DFT results

Within rev-vdW-DF2, arsenic at the sulfur position (As_S) (4-fold site) in a sheet of BiSrS2F (12.5% As) (remark: doubtful) is found to have a work function of 5.4 eV.
Within PBE, the (100) surface of LaNiBP (P4/nmm) (12.1 Å film) is found to have a work function of 3.1 eV.
A neutral Cd vacancy in CdZnS2 (R3m) (28-atom cell) was studied in MS2 (remark: doubtful: the moment doesn't fit the electron count, so bands are partly filled on this k-mesh), where its calculated widest gap near the Fermi level equals 1.690 eV and its calculated gap between filled and empty levels equals 0.000 eV.
Within PBE, C substituting for N (site 4 of 4) in Ge3N4 (P31c) (1 in 16) is found to have a net spin moment of the cell of 0.999 μB and a largest spin moment on one atom of 0.395 μB.
Within LDA, a sheet of Sb2OS2 (P4/nmm) (1 layer) is found to have an ionization potential of 4.7 eV.
Mn substituting for W in WMoGe2Si2 (P4mm) (1 in 4) was studied in PBE, where its substitution energy equals 0.4 eV.
GePbSi2C3Sn (Cm, No. 8) was studied in PBEsol, where its formation energy equals 0.6 eV per atom.
Within PBEsol, ordered Al0.75Ga0.25As0.75Sb0.25 (Pm, No. 6) is found to have a shear modulus (Hill average) of 36.95 GPa, a Young's modulus (Hill average) of 93.43 GPa, a highest zone-centre vibration of the computed cell of 363.1 cm⁻¹, an energy of mixing from Al4As3Sb and Ga4As3Sb in the Pmm2 structure of 2.651 meV/atom, a Poisson's ratio (Hill average) of 0.264 and a Vickers hardness (empirical estimate) of 5.579 GPa.
Within PBEsol, tin at the gallium position (Sn_Ga) (site 6 of 6) in ordered Ga0.75Al0.25P0.125As0.875 (P3m1, No. 156) (1 in 18) is found to have a lattice constant a of 4.000 Å, a lattice constant c of 26.25 Å, a mean distance from the doped site to its 4 nearest neighbours of 2.639 Å and a change in volume per atom of 1.518 %.
YLaGeI2 (P2/m, No. 10) was studied in PET-OMAD-S+D3(BJ) (machine-learned potential), where its shear modulus (Hill average) equals 13.97 GPa, its Young's modulus (Hill average) equals 36.37 GPa, its highest zone-centre vibration of the computed cell equals 193.9 cm⁻¹, its energy of mixing from La2GeI2 and Y2GeI2 in the R-3m structure equals 10.24 meV/atom and its Poisson's ratio (Hill average) equals 0.302.
Al2Ni3Ti3 (Pm, No. 6) was studied in r2SCAN, where its density of states within about 0.4 eV of the Fermi level equals 0.875 states/eV per atom.
Within LDA, the (100) surface of CaFe2PAs (I4mm) (3.9 Å film) (remark: doubtful) is found to have an ionization potential of 5.0 eV.